First-principles data

Within r²SCAN, CuHfLi3Zn (space group R3m) is found to have a density of 6.276 g/cm³, a ⟨d_NN⟩ of 2.543 Å, a lattice parameter along the a axis of 4.789 Å, a unit-cell parameter c of 13.12 Å and a mean bond length between the Li site and its 6 nearest neighbours of 2.459 Å. Zn4HgSeTe4 (space group I-4) was studied in HSE, where its density equals 6.056 g/cm³, its ⟨d_NN⟩ equals 2.597 Å, its lattice parameter along the a axis equals 9.694 Å, its unit-cell parameter c equals 6.137 Å and its mean bond length between the Zn site and its 4 nearest neighbours equals 2.622 Å. Within r²SCAN, CuGaW4 (space group I422) is found to have a density of 16.23 g/cm³, a lattice parameter along the a axis of 6.001 Å, a unit-cell parameter c of 4.936 Å and a mean bond length between the W site and its 15 nearest neighbours of 2.938 Å. Within GGA-PBEsol, Ag4Au3CuP4 (space group I-42m) is found to have a density of 9.941 g/cm³, a ⟨d_NN⟩ of 2.489 Å, a lattice parameter along the a axis of 5.778 Å, a unit-cell parameter c of 12.11 Å and a mean bond length between the P site and its 9 nearest neighbours of 2.719 Å. Within r²SCAN, AsGaIn3NP2 (space group Pm) is found to have a density of 5.336 g/cm³, a ⟨d_NN⟩ of 2.289 Å, a lattice parameter along the a axis of 5.549 Å, a cell parameter along the b axis of 3.962 Å, a unit-cell parameter c of 7.999 Å and a conventional unit-cell parameter β of 90.48 degrees. CsH2NaPt (space group R3m) was studied in HSE, where its density equals 4.144 g/cm³, its ⟨d_NN⟩ equals 2.153 Å, its lattice parameter along the a axis equals 4.888 Å and its mean bond length between the Na site and its 7 nearest neighbours equals 3.057 Å. Ba3O9Sc4 (space group R-3) was studied in r²SCAN, where its density equals 5.302 g/cm³, its ⟨d_NN⟩ equals 2.195 Å, its lattice parameter along the a axis equals 5.791 Å, its unit-cell parameter c equals 23.80 Å and its mean bond length between the Sc site and its 6 nearest neighbours equals 2.132 Å. HNaSn (space group Ama2) was studied in GGA-PBEsol, where its density equals 3.753 g/cm³, its ⟨d_NN⟩ equals 2.036 Å, its lattice parameter along the a axis equals 4.527 Å, its cell parameter along the b axis equals 11.56 Å, its unit-cell parameter c equals 4.825 Å and its mean bond length between the Na site and its 2 nearest neighbours equals 2.433 Å. Within r²SCAN, C2Ta2Ti (space group Immm) is found to have a density of 11.32 g/cm³, a ⟨d_NN⟩ of 2.154 Å, a lattice parameter along the a axis of 3.134 Å, a cell parameter along the b axis of 4.359 Å, a unit-cell parameter c of 9.314 Å and a mean bond length between the Ti site and its 4 nearest neighbours of 2.188 Å. Ga2GeRh2 (space group P-3m1) was studied in r²SCAN, where its density equals 8.955 g/cm³, its ⟨d_NN⟩ equals 2.514 Å, its lattice parameter along the a axis equals 4.134 Å, its unit-cell parameter c equals 5.237 Å and its mean bond length between the Rh site and its 11 nearest neighbours equals 2.663 Å. Within GGA-PBEsol, Ca3Mg4Ag2La3 (space group Imm2) is found to have a density of 4.171 g/cm³, a ⟨d_NN⟩ of 3.276 Å, a lattice parameter along the a axis of 5.426 Å, a cell parameter along the b axis of 16.26 Å, a unit-cell parameter c of 7.669 Å and an average nearest-neighbor distance around Mg (CN = 8) of 3.342 Å. Cd3SSe4Zn2 (space group Imm2) was studied in r²SCAN, where its density equals 5.298 g/cm³, its ⟨d_NN⟩ equals 2.489 Å, its lattice parameter along the a axis equals 4.151 Å, its cell parameter along the b axis equals 20.91 Å, its unit-cell parameter c equals 5.892 Å and its mean bond length between the Zn site and its 4 nearest neighbours equals 2.472 Å. Within GGA-PBEsol, BIn4PSb4 (space group R3m) is found to have a density of 5.606 g/cm³, a ⟨d_NN⟩ of 2.578 Å, a lattice parameter along the a axis of 4.334 Å, a unit-cell parameter c of 53.98 Å and a mean bond length between the B site and its 4 nearest neighbours of 2.501 Å. Within HSE, Ca3O4Pt (space group I4/mmm) is found to have a density of 5.747 g/cm³, a ⟨d_NN⟩ of 2.173 Å, a lattice parameter along the a axis of 5.886 Å, a unit-cell parameter c of 6.327 Å and a mean first-shell distance ⟨R⟩ for the Ca site of 2.525 Å. Within GGA-PBEsol, Ba4TlIn3Sb4 (space group Cm) is found to have a density of 6.005 g/cm³, a ⟨d_NN⟩ of 3.139 Å, a lattice parameter along the a axis of 24.07 Å, a cell parameter along the b axis of 4.733 Å, a unit-cell parameter c of 8.184 Å and a conventional unit-cell parameter β of 109.9 degrees. Zn4SiGeO8 (space group F-43m) was studied in r²SCAN, where its density equals 5.826 g/cm³, its ⟨d_NN⟩ equals 1.820 Å, its lattice parameter along the a axis equals 8.237 Å and its mean bond length between the Si site and its 4 nearest neighbours equals 1.666 Å. BaCdF4 (space group Cmc21) was studied in r²SCAN, where its density equals 5.269 g/cm³, its ⟨d_NN⟩ equals 2.268 Å, its lattice parameter along the a axis equals 4.391 Å, its cell parameter along the b axis equals 15.93 Å, its unit-cell parameter c equals 5.871 Å and its mean bond length between the Cd site and its 6 nearest neighbours equals 2.223 Å. Within r²SCAN, AgGaSeTe (space group I212121) is found to have a density of 5.758 g/cm³, a ⟨d_NN⟩ of 2.550 Å, a lattice parameter along the a axis of 6.099 Å, a cell parameter along the b axis of 6.309 Å, a unit-cell parameter c of 11.52 Å and a mean bond length between the Ga site and its 4 nearest neighbours of 2.531 Å. Within r²SCAN, HfZr3Ge4 (space group Cm) is found to have a density of 8.287 g/cm³, a ⟨d_NN⟩ of 2.676 Å, a lattice parameter along the a axis of 7.617 Å, a cell parameter along the b axis of 7.733 Å, a unit-cell parameter c of 5.399 Å and a conventional unit-cell parameter β of 110.6 degrees. Within r²SCAN, Ba2Mg2O2SeTe (space group P3m1) is found to have a density of 4.529 g/cm³, a ⟨d_NN⟩ of 2.280 Å, a lattice parameter along the a axis of 4.320 Å, a unit-cell parameter c of 12.75 Å and a mean first-shell distance ⟨R⟩ for the Mg site of 1.896 Å. Within GGA-PBEsol, Al2CuNi4Zn (space group Cmmm) is found to have a density of 7.611 g/cm³, a ⟨d_NN⟩ of 2.479 Å, a lattice parameter along the a axis of 5.282 Å, a cell parameter along the b axis of 6.534 Å, a unit-cell parameter c of 5.281 Å and a mean bond length between the Ni site and its 12 nearest neighbours of 2.534 Å. SnTi2Zn (space group I-4m2) was studied in r²SCAN, where its density equals 6.678 g/cm³, its ⟨d_NN⟩ equals 2.784 Å, its lattice parameter along the a axis equals 3.937 Å, its unit-cell parameter c equals 8.977 Å and its mean bond length between the Zn site and its 12 nearest neighbours equals 2.918 Å. Ga2AsSb (space group P3m1) was studied in GGA-PBEsol, where its density equals 5.453 g/cm³, its lattice parameter along the a axis equals 4.153 Å, its unit-cell parameter c equals 6.851 Å and its mean bond length between the Ga site and its 4 nearest neighbours equals 2.554 Å. WN (tungsten mononitride) (space group Pm-3m) (biaxially strained by +2% in the (001) plane) was studied in r²SCAN, where its density equals 13.83 g/cm³, its ⟨d_NN⟩ equals 2.055 Å, its shortest bond length from W to its first coordination sphere equals 2.037 Å, its longest W–X distance (X = first-shell neighbor) equals 2.091 Å and its perpendicular strain ε_⊥ along the (001) normal equals -0.644 %. In the lab, unstrained WN (phase not stated) shows a density of 15940 kg/m³, or 15.94 g/cm³.